Calculated properties

crystal & symmetry & theory & calculated band gap E$_{g}$ [eV] \\
\hline
CsKPb2Cl6 & P4/mmm & HSE06@PBE & 2.52 \\